Simulation summary

- MgPd2Zn (P4/mmm): PET-OMAD-S (machine-learned potential) lowest optical phonon at the zone centre (negative if imaginary) 107.0 cm⁻¹
- NbTa2ZrN4 (P-6m2, No. 187): SevenNet-l3i5 (machine-learned potential) lowest optical phonon at the zone centre (negative if imaginary) 81.30 cm⁻¹
- VTi3C2Sb2 (P3m1, No. 156): PET-OMAD-S (machine-learned potential) lowest optical phonon at the zone centre (negative if imaginary) 83.78 cm⁻¹
- Cu8AuNi2 (C2/m, No. 12): GGA-PBEsol lowest optical phonon at the zone centre (negative if imaginary) 100.8 cm⁻¹
- Co3Ni2 (R-3m): GGA-PBEsol lowest optical phonon at the zone centre (negative if imaginary) 97.41 cm⁻¹
- Hg2Cd3S2Te3 (R3m, No. 160): PET-OMat-S (machine-learned potential) lowest optical phonon at the zone centre (negative if imaginary) 15.89 cm⁻¹
- IrCu8 (I4/mmm): PET-OMAD-S (machine-learned potential) lowest optical phonon at the zone centre (negative if imaginary) 116.7 cm⁻¹
- Au3Pd4Ti4 (I4/mmm, No. 139): GGA-PBEsol lowest optical phonon at the zone centre (negative if imaginary) 49.41 cm⁻¹
- InCuPd2 (I4/mmm, No. 139): GGA-PBEsol lowest optical phonon at the zone centre (negative if imaginary) 124.0 cm⁻¹
- TlBeBr3 (C2/m, No. 12): PET-MAD-S 1.6 (machine-learned potential) lowest optical phonon at the zone centre (negative if imaginary) 20.35 cm⁻¹
- Al2Co5Ti3 (P4/mmm, No. 123): SevenNet-0 (machine-learned potential) lowest optical phonon at the zone centre (negative if imaginary) 67.59 cm⁻¹
- HgGeS (P3m1, No. 156): GGA-PBEsol lowest optical phonon at the zone centre (negative if imaginary) 23.63 cm⁻¹
- AgCu7 (I4/mmm): GGA-PBEsol lowest optical phonon at the zone centre (negative if imaginary) 111.1 cm⁻¹
- Cu6NiPt (C2/m, No. 12): GGA-PBEsol lowest optical phonon at the zone centre (negative if imaginary) 94.30 cm⁻¹
- MoPtNi2 (I4/mmm): GGA-PBEsol lowest optical phonon at the zone centre (negative if imaginary) 154.1 cm⁻¹
- W2B3 (Imm2): PET-OMAD-S (machine-learned potential) lowest optical phonon at the zone centre (negative if imaginary) 142.2 cm⁻¹
- CuAg5 (Cm, No. 8): MEAM (force field) lowest optical phonon at the zone centre (negative if imaginary) 61.34 cm⁻¹
- Y4LaP5 (Immm, No. 71): SevenNet-0 (machine-learned potential) lowest optical phonon at the zone centre (negative if imaginary) 76.01 cm⁻¹
- InAuTe2 (Pccm, No. 49): PET-OMat-S+D3(BJ) (machine-learned potential) (remark: doubtful: it relaxed to a cell whose proportions differ from the given one's by over 8%) lowest optical phonon at the zone centre (negative if imaginary) 17.33 cm⁻¹
- Rh2Zr (Pnma, No. 62): MACE-MPA-0 (machine-learned potential) lowest optical phonon at the zone centre (negative if imaginary) 65.68 cm⁻¹
- MnTiO4 (P2/c, No. 13): GGA-PBEsol (remark: not the ground state) lowest optical phonon at the zone centre (negative if imaginary) 152.3 cm⁻¹
- CoIr2Ru2 (R3m, No. 160): GGA-PBEsol lowest optical phonon at the zone centre (negative if imaginary) 81.25 cm⁻¹
- BeZnTe2 (I-42d): GGA-PBEsol lowest optical phonon at the zone centre (negative if imaginary) 66.05 cm⁻¹
- Li6NCl3 (P-3m1, No. 164): PET-OMat-S (machine-learned potential) lowest optical phonon at the zone centre (negative if imaginary) 81.89 cm⁻¹